Computed values

Formula, Case, Functional, La-Cl distance (center to ligand) [Å], La-I distance [Å], Cl-La-Cl angle [degrees], Smallest Cl-La-I angle [degrees], Largest Cl-La-I angle [degrees]
gaseous LaCl2I, name: dichloroiodolanthanum, ωB97X-D3(BJ), 2.590, 2.918, 119, 119, 120